{"formula": "AlCu2InS4", "sg": "I-42m, no. 121", "case": "electrons", "xc": "r²SCAN + spin-orbit coupling", "remark": "The undoped crystal's own electrons and holes change the coefficient by 10 μV/K or more up to 10¹⁸ per cm³ at 900 K, and the second set's often at heavier doping and lower temperature too. Those values hang on the gap, and on giving electrons and holes the same relaxation time. r2SCAN usually makes a gap too narrow. HSE06 gives these bands a gap of 1.75 eV", "thermoelectric power at 900 K and a carrier density of 1e+18 cm⁻³ [uV/K]": -422, "thermoelectric power at 900 K and a carrier density of 1e+19 cm⁻³ [uV/K]": -258, "thermoelectric power at 900 K and a carrier density of 1e+20 cm⁻³ [uV/K]": -112}
{"formula": "CaO4Sr3", "sg": "Pm-3m, no. 221", "case": "holes", "xc": "HSE06 + spin-orbit coupling", "thermoelectric power at 900 K and a carrier density of 1e+18 cm⁻³ [uV/K]": 893, "thermoelectric power at 900 K and a carrier density of 1e+19 cm⁻³ [uV/K]": 695, "thermoelectric power at 900 K and a carrier density of 1e+20 cm⁻³ [uV/K]": 497, "thermoelectric power at 900 K and a carrier density of 1e+21 cm⁻³ [uV/K]": 305}
{"formula": "BiLaOSe2", "sg": "P4/nmm, no. 129", "case": "electrons", "xc": "HSE06 + spin-orbit coupling", "thermoelectric power at 900 K and a carrier density of 1e+18 cm⁻³ [uV/K]": -108, "thermoelectric power at 900 K and a carrier density of 1e+19 cm⁻³ [uV/K]": -225, "thermoelectric power at 900 K and a carrier density of 1e+20 cm⁻³ [uV/K]": -160}
{"formula": "PdSiTi", "sg": "Pnma, no. 62", "case": "electrons", "xc": "HSE06 + spin-orbit coupling", "thermoelectric power at 900 K and a carrier density of 1e+18 cm⁻³ [uV/K]": 21, "thermoelectric power at 900 K and a carrier density of 1e+19 cm⁻³ [uV/K]": 20, "thermoelectric power at 900 K and a carrier density of 1e+20 cm⁻³ [uV/K]": 12, "thermoelectric power at 900 K and a carrier density of 1e+21 cm⁻³ [uV/K]": -45}
{"formula": "S2ScTl", "sg": "P63/mmc, no. 194", "case": "holes", "xc": "HSE06 + spin-orbit coupling", "thermoelectric power at 900 K and a carrier density of 1e+18 cm⁻³ [uV/K]": 525, "thermoelectric power at 900 K and a carrier density of 1e+19 cm⁻³ [uV/K]": 329, "thermoelectric power at 900 K and a carrier density of 1e+20 cm⁻³ [uV/K]": 147}
{"formula": "cubic perovskite O3PbTi", "case": "electrons", "xc": "HSE06 + spin-orbit coupling", "thermoelectric power at 900 K and a carrier density of 1e+18 cm⁻³ [uV/K]": -777, "thermoelectric power at 900 K and a carrier density of 1e+19 cm⁻³ [uV/K]": -579, "thermoelectric power at 900 K and a carrier density of 1e+20 cm⁻³ [uV/K]": -381, "thermoelectric power at 900 K and a carrier density of 1e+21 cm⁻³ [uV/K]": -184}
{"formula": "Ag2GaInS4", "sg": "I-4, no. 82", "case": "holes", "xc": "HSE06 + spin-orbit coupling", "thermoelectric power at 900 K and a carrier density of 1e+18 cm⁻³ [uV/K]": 753, "thermoelectric power at 900 K and a carrier density of 1e+19 cm⁻³ [uV/K]": 555, "thermoelectric power at 900 K and a carrier density of 1e+20 cm⁻³ [uV/K]": 359, "thermoelectric power at 900 K and a carrier density of 1e+21 cm⁻³ [uV/K]": 178}
{"formula": "Pb2Se5", "sg": "P1", "case": "holes", "xc": "r²SCAN + spin-orbit coupling", "remark": "The undoped crystal's own electrons and holes change the coefficient by 10 μV/K or more up to 10¹⁸ per cm³ at 300 K, up to 10¹⁹ at 600 K and up to 10²⁰ at 900 K, and the second set's often at heavier doping and lower temperature too. Those values, of which some even have their sign reversed, hang on the gap, and on giving electrons and holes the same relaxation time. r2SCAN usually makes a gap too narrow. HSE06 gives these bands a gap of 0.59 eV", "thermoelectric power at 900 K and a carrier density of 1e+18 cm⁻³ [uV/K]": -124, "thermoelectric power at 900 K and a carrier density of 1e+19 cm⁻³ [uV/K]": -90, "thermoelectric power at 900 K and a carrier density of 1e+20 cm⁻³ [uV/K]": 160, "thermoelectric power at 900 K and a carrier density of 1e+21 cm⁻³ [uV/K]": 129}
{"formula": "brannerite-type MgO6V2", "case": "holes", "xc": "r²SCAN + spin-orbit coupling", "thermoelectric power at 900 K and a carrier density of 1e+18 cm⁻³ [uV/K]": 835, "thermoelectric power at 900 K and a carrier density of 1e+19 cm⁻³ [uV/K]": 637, "thermoelectric power at 900 K and a carrier density of 1e+20 cm⁻³ [uV/K]": 439, "thermoelectric power at 900 K and a carrier density of 1e+21 cm⁻³ [uV/K]": 242}
{"formula": "H2LiNSr2", "sg": "Pnma, no. 62", "case": "electrons", "xc": "HSE06 + spin-orbit coupling", "thermoelectric power at 900 K and a carrier density of 1e+18 cm⁻³ [uV/K]": -775, "thermoelectric power at 900 K and a carrier density of 1e+19 cm⁻³ [uV/K]": -577, "thermoelectric power at 900 K and a carrier density of 1e+20 cm⁻³ [uV/K]": -380, "thermoelectric power at 900 K and a carrier density of 1e+21 cm⁻³ [uV/K]": -190}
{"formula": "AlPSZn", "sg": "R3m, no. 160", "case": "electrons", "xc": "r²SCAN + spin-orbit coupling", "thermoelectric power at 900 K and a carrier density of 1e+18 cm⁻³ [uV/K]": -635, "thermoelectric power at 900 K and a carrier density of 1e+19 cm⁻³ [uV/K]": -437, "thermoelectric power at 900 K and a carrier density of 1e+20 cm⁻³ [uV/K]": -246, "thermoelectric power at 900 K and a carrier density of 1e+21 cm⁻³ [uV/K]": -96}
{"formula": "HInO2", "sg": "Pmn21, no. 31", "case": "electrons", "xc": "r²SCAN + spin-orbit coupling", "thermoelectric power at 900 K and a carrier density of 1e+18 cm⁻³ [uV/K]": -467, "thermoelectric power at 900 K and a carrier density of 1e+19 cm⁻³ [uV/K]": -273, "thermoelectric power at 900 K and a carrier density of 1e+20 cm⁻³ [uV/K]": -107}